We ran PBEsol on HSE06 geometries on the tantalum–nitrogen complex (TaHf–NO) in monoclinic hafnium(IV) oxide (charge -1, spin 1/2, on the O site with 4 Hf at a mean 2.20 Å, about C1 symmetry, nucleus: Hf with 6 O at 2.05 to 2.26 Å and 1 N at 2.12 Å, 3.34 Å from the atom with the most spin) and found that its net spin on the atom (in its Voronoi cell) is 0.015 electrons.
When the lithium–gold complex (Liᵢ–Au_Si) in diamond cubic elemental silicon (charge 0, spin 1, about C3v symmetry, nucleus: Si with 4 Si at 2.36 Å, 5.95 Å from the atom with the most spin, mean of 6 alike) is calculated with hybrid DFT (HSE06) (remark: the ground state is unsure), the net spin on the atom (in its Voronoi cell) is 0.032 electrons, the net s spin on the atom (in its PAW sphere) is 0.003 electrons, the net p spin on the atom (in its PAW sphere) is 0.013 electrons and the net d spin on the atom (in its PAW sphere) is 0.001 electrons.
When the magnesium–aluminum complex (MgSi–AlSi) in 4H-carborundum (4H polytype, charge 0, spin 3/2, on the hexagonal site of Si and the quasi-cubic site of Si, about Cs symmetry, nucleus: Si with 4 C at 1.86 to 1.89 Å, 3.69 Å from the atom with the most spin, mean of 2 alike) is calculated with hybrid DFT (HSE06), the net spin on the atom (in its Voronoi cell) is 0.002 electrons, the net s spin on the atom (in its PAW sphere) is -0.003 electrons, the net p spin on the atom (in its PAW sphere) is -0.004 electrons and the net d spin on the atom (in its PAW sphere) is 0.009 electrons.
We ran DD-PBE0 on HSE06 geometries on interstitial manganese (Mnᵢ) in diamond-cubic germanium [Fd3̄m] (at the measured lattice, charge +2, spin 5/2, about Td symmetry, nucleus: Ge with 4 Ge at 2.44 to 2.45 Å, 5.02 Å from the atom with the most spin, mean of 4 alike) and found that its net spin on the atom (in its Voronoi cell) is 0.021 electrons.
When the vacancy–silicon complex (VGa–SiGa) in zinc-blende gallium monophosphide (charge -1, spin 1/2, about C1 symmetry, nucleus: P with 4 Ga at 2.36 to 2.38 Å, 3.84 Å from the atom with the most spin, the lower in isotropic coupling's size of 2 such) is calculated with r2SCAN on HSE06 geometries, the net spin on the atom (in its Voronoi cell) is 0.042 electrons.
We ran r2SCAN on HSE06 geometries on a lanthanum-for-hafnium substitution (LaHf) in hafnon (hafnium(IV) silicate) (charge +1, spin 1, about C1 symmetry, nucleus: La with 8 O at 2.31 to 2.46 Å, part of the defect, 4.84 Å from the atom with the most spin) (remark: the defect's images may have set the spin's place) and found that its net spin on the atom (in its Voronoi cell) is 0.011 electrons.
We ran hybrid DFT (HSE06) on the germanium–calcium complex (GeY–CaY) in cubic yttrium sesquioxide [Ia3̄] (charge +2, spin 1, on the Y site with 6 O at a mean 2.28 Å and the Y site with 6 O at a mean 2.28 Å, about C1 symmetry, nucleus: Y with 6 O at 2.20 to 2.46 Å, 4.7 Å from the atom with the most spin) and found that its net spin on the atom (in its Voronoi cell) is -0.013 electrons, its net s spin on the atom (in its PAW sphere) is -0.002 electrons, its net p spin on the atom (in its PAW sphere) is -0.007 electrons and its net d spin on the atom (in its PAW sphere) is -0.015 electrons.
We ran DD-PBE0 on HSE06 geometries on S on O's site next to interstitial F in α-quartz SiO2 [P3221] (charge 0, spin 1/2, about C1 symmetry, nucleus: Si with 3 O at 1.60 to 1.61 Å and 1 S at 2.09 Å, 2.09 Å from the atom with the most spin) and found that its net spin on the atom (in its Voronoi cell) is 0.010 electrons.
We ran hybrid DFT (HSE06) on a mercury-for-magnesium substitution (HgMg) in cubic magnesium monoxide [Fm3̄m] (charge +1, spin 1/2, about D4h symmetry, nucleus: Hg with 6 O at 2.17 to 2.29 Å, part of the defect and with the most spin) and found that its net spin on the atom (in its Voronoi cell) is 0.233 electrons, its net s spin on the atom (in its PAW sphere) is -0.028 electrons, its net p spin on the atom (in its PAW sphere) is -0.024 electrons and its net d spin on the atom (in its PAW sphere) is 0.267 electrons.
We ran r2SCAN on HSE06 geometries on an yttrium-for-silicon substitution (YSi) in zinc-blende SiGe [F4̄3m] (an ordered alloy, charge 0, spin 1/2, about Cs symmetry, nucleus: Si with 4 Ge at 2.38 to 2.41 Å, 5.28 Å from the atom with the most spin, mean of 2 alike) (remark: sensitive to the k-mesh) and found that its net spin on the atom (in its Voronoi cell) is 0.006 electrons.
When a technetium-for-indium substitution (TcIn) in bixbyite diindium trioxide [Ia3̄] (charge +1, spin 3/2, on the In site with 6 O at a mean 2.18 Å, about S6 symmetry, nucleus: Tc with 6 O at 2.04 Å, part of the defect and with the most spin) is calculated with PBEsol on HSE06 geometries, the net spin on the atom (in its Voronoi cell) is 2.243 electrons.
When the yttrium–titanium complex (YHf–TiHf) in hafnium zirconate [Pc] (polar orthorhombic phase, Hf and Zr in alternate (001) planes, charge 0, spin 1/2, about C1 symmetry, nucleus: Y with 7 O at 2.14 to 2.55 Å, part of the defect, 4.67 Å from the atom with the most spin) is calculated with DD-PBE0 on HSE06 geometries (remark: a lower, rearranged state exists), the net spin on the atom (in its Voronoi cell) is 0.003 electrons.
When an iron-for-indium substitution (FeIn) in zinc-blende indium monophosphide (charge -1, spin 2, about D2d symmetry, nucleus: P with 4 In at 2.56 to 2.57 Å, 6.42 Å from the atom with the most spin, mean of 4 alike) is calculated with r2SCAN on HSE06 geometries, the net spin on the atom (in its Voronoi cell) is 0.011 electrons.
When a gold-for-aluminum substitution (AuAl) in wurtzite aluminium nitride (charge +2, spin 1, about C3v symmetry, nucleus: Al with 4 N at 1.86 to 1.92 Å, 1.92 Å from the atom with the most spin, mean of 3 alike) is calculated with PBEsol on HSE06 geometries, the net spin on the atom (in its Voronoi cell) is 0.001 electrons.
When the vacancy–hafnium complex (VLa–HfLa) in hexagonal lanthanum sesquioxide (charge -3, spin 1/2, about C1 symmetry, nucleus: La with 7 O at 2.32 to 2.76 Å, 3.86 Å from the atom with the most spin) is calculated with hybrid DFT (HSE06) (remark: not fully relaxed; probably depends on the cell's size), the net spin on the atom (in its Voronoi cell) is 0.005 electrons, the net d spin on the atom (in its PAW sphere) is 0.003 electrons and the net f spin on the atom (in its PAW sphere) is 0.002 electrons.
We ran DD-PBE0 on HSE06 geometries on Cl on O's site next to Nb on Zr's site in monoclinic ZrO2 [P21/c] (charge +1, spin 1/2, on the O site with 3 Zr at a mean 2.09 Å, about C1 symmetry, nucleus: Zr with 7 O at 2.04 to 2.26 Å, 3.35 Å from the atom with the most spin) and found that its net spin on the atom (in its Voronoi cell) is 0.007 electrons.
When the vacancy–hafnium complex (VN–HfSi) in β-trisilicon tetranitride (charge -2, spin 1/2, on the N site with 3 Si at a mean 1.74 Å, about Cs symmetry, nucleus: Si with 4 N at 1.68 to 1.75 Å, 3.29 Å from the atom with the most spin) is calculated with DD-PBE0 on HSE06 geometries, the net spin on the atom (in its Voronoi cell) is 0.008 electrons.
We ran hybrid DFT (HSE06) on the sulfur–gallium complex (SAs–GaAs) in zinc-blende gallium monoarsenide (charge +1, spin 1, about Cs symmetry, nucleus: Ga with 4 Ga at 2.39 to 2.52 Å, part of the defect and with the most spin) (remark: the ground state is unsure) and found that its net spin on the atom (in its Voronoi cell) is 0.491 electrons, its net s spin on the atom (in its PAW sphere) is -0.002 electrons, its net p spin on the atom (in its PAW sphere) is 0.414 electrons and its net d spin on the atom (in its PAW sphere) is 0.021 electrons.